Calculated properties

When SiMe3(OMe) adsorbed on bare Ge(100), with buckled dimers (p(2×2)) (coverage 0.78 per nm², intact) is calculated with r2SCAN+rVV10, the net Bader charge on the adsorbate is 0.01 e and the vacuum level shift on adsorption is -0.95 eV.
When a free pair of neutral nickel and hafnium atoms (lowest electronic state found, classical scattering by the repulsive part of the potential, Ni striking Hf at rest, by laboratory energy) is calculated with scalar-relativistic r2SCAN (remark: not checked against measurements), the nuclear stopping cross section (at 133 eV) is 194 eV Å², the nuclear stopping cross section (at 399 eV) is 386 eV Å², the nuclear stopping cross section (at 1329 eV) is 762 eV Å² and the nuclear stopping cross section (at 3986 eV) is 1290 eV Å².
When a lanthanum–oxygen divacancy (VLa–VO) in A-lanthanum(III) oxide (charge -2, spin 1/2, on the O site with 4 La at a mean 2.39 Å, about Cs symmetry, nucleus: La with 7 O at 2.35 to 2.71 Å, 3.95 Å from the atom with the most spin, mean of 2 alike) is calculated with PBEsol on HSE06 geometries, the net spin on the atom (in its Voronoi cell) is 0.002 electrons.
We ran r2SCAN+rVV10 on Ta(NMe2)5 adsorbed on hydroxylated bixbyite Y2O3(111), with 3.1 bridging OH per nm² (coverage 0.52 per nm², intact) and found that its shortest bond from adsorbate N to surface Y is 2.69 Å, its shortest bond from adsorbate Ta to surface O is 2.26 Å, its largest change in Ta-N bond length on adsorption is 0.216 Å, its largest change in C-N bond length on adsorption is 0.022 Å and its largest change in C-H bond length on adsorption is 0.010 Å.
When a Si atom (in C4H13N2Si; bonded to H and 2 N, and to O of the surface) of reacted SiH(NMe2)3 (split into C4H13N2Si (on O) and C2H6N (on Si)) on surface of dried amorphous SiO2, with exposed Si atoms under strain and 1.4 free OH per square nanometre (coverage 0.69 per nm²) is calculated with PBEsol ΔSCF on r2SCAN+rVV10 geometries (remark: its lab check passed, but had no case like this; one small patch, and a learned potential made the glass; the surface is metastable, as it has a lower form; other products may be lower), the core-level Si 2p3/2 binding energy (from the vacuum level of the adsorbate-free surface, calibrated to one measured line) is 107.00 eV and the core-level Si 2p3/2 binding-energy shift (relative to the substrate's own line) is -1.57 eV.
We ran r2SCAN on a freestanding 1.72-nm-thick (100)-oriented thin film of TaAs (tantalum arsenide) (space group I4_1md) (10 atomic layers) and found that its relaxed interlayer spacing (layers 1 and 2 from the top) is 1.686 Å, its relaxed interlayer spacing (layers 2 and 3 from the top) is 1.765 Å and its relaxed interlayer spacing (layers 3 and 4 from the top) is 1.711 Å.
We ran r2SCAN with semicore states on an O atom (bonded to 2 Ga and 1 Zn at 1.85 to 1.96 Å) in a-In–Ga–Zn–O with cation ratio In:Ga:Zn = 1:3:2 (defect-free, quenched sample 3) (remark: such values missed their lab check; a learned potential made the glass) and found that its quadrupole coupling C_Q of ¹⁷O is 3.85 MHz.
When the gas-phase dissociative ionization e⁻ + GeMe3(OiPr) → GeMe2(OiPr) + CH3⁺ + 2 e⁻ is calculated with B2GP-PLYP-D3(BJ)//ωB97X-D3(BJ) (remark: not checked against measurements), the thermochemical threshold energy at 0 K is 13.14 eV.
When the non-polar Pbcn phase of Hf0.5Zr0.5O2 with 6.25% of the cations replaced by Ce (clamped to the polar phase's (001) plane at -3% biaxial strain, in its own lowest orientation, one quasi-random Hf15Zr15Ce2O64 cell) is calculated with r2SCAN (remark: not checked against measurements), the shortest edge of the pseudocubic cell is 4.926 Å, the middle edge of the pseudocubic cell is 5.127 Å and the longest edge of the pseudocubic cell is 5.821 Å.
We ran HSE06 ΔSCF on r2SCAN+rVV10 geometries on a Cl atom (bonded to Al; accepting an H bond from N; one of 2 alike) of intact adsorbed AlMeCl2 on β-Si3N4(0001) with 6.0 NH2 and 6.0 NH per nm² (coverage 0.67 per nm²) (remark: not checked against measurements) and found that its core-level Cl 2p3/2 binding-energy shift (relative to Cl bonded to Al in gaseous AlMeCl2) is -3.00 eV.
When a sulfur–lithium defect pair (S(O)–Li(i)) in ZnO (zinc(II) oxide) (charge +1) is calculated with r2SCAN, the Bader charge of Zn (mean over 2 atoms 2.0 Å from the defect's centre) is 1.17 e, the Bader charge of O (mean over 2 atoms 2.3 Å from the defect's centre) is -1.31 e, the Bader charge of Zn (one atom 2.6 Å from the defect's centre) is 1.26 e, the Bader charge of O (mean over 2 atoms 2.7 Å from the defect's centre) is -1.28 e, the Bader charge of Zn (mean over 2 atoms 3.0 Å from the defect's centre) is 1.23 e and the Bader charge of O (one atom 3.1 Å from the defect's centre) is -1.32 e.
When Mo(CO)6 adsorbed on the Mo(110) surface precovered with 4.6 × 10^14 H atoms/cm² (1.75 nm² cell) is calculated with rev-vdW-DF2 (remark: this method missed its lab check on clean surfaces), the adsorption energy (negative if bound) is -4.69 eV and the change in adsorption energy from the clean surface (positive if weaker) is 0.00 eV.
We ran r2SCAN ΔSCF on an O atom (neighbours Ga at 1.84 Å (which has 5 O), Ga at 1.85 Å (4 O), Zn at 1.91 Å (4 O)) in amorphous InGaZnO4 (defect-free, quenched sample 7) (remark: not checked against measurements; a learned potential made the glass) and found that its core-level O 1s binding-energy shift (relative to its element's mean in the defect-free film) is 0.66 eV.
We ran HSE06//r2SCAN+rVV10 on the reaction HF(g) → HF(surface, split or whole) on initially clean GaN(10-10) with 1.0 adsorbed HF molecules per nm² (0.99 nm² cell) (remark: not checked against measurements) and found that its mean reaction energy (from zero up to this coverage) is -2.62 eV.
We ran PBEsol on P diffusion in the Σ9 symmetric tilt grain boundary of fcc Cu with (221) boundary plane and [1-10] tilt axis (remark: the same calculation in r2SCAN missed its lab check) and found that its migration barrier of the pair of substitutional P and a vacancy on Cu sites (along [1-10]) is 0.52 eV, its migration barrier of the pair of substitutional P and a vacancy on Cu sites (along [11-4]) is 1.07 eV, its migration barrier of the P interstitial or interstitialcy (along [1-10]) is 0.55 eV and its migration barrier of the P interstitial or interstitialcy (along [11-4]) is 0.99 eV.
We ran ωB97M-V//ωB97X-D3(BJ) on the gas-phase dissociation ReO(OMe)⁻ → ReO + OCH3⁻ (remark: not checked against measurements; a ground state's spin is unsure; lacks the spin-orbit correction) and found that its dissociation energy at 0 K is 4.66 eV.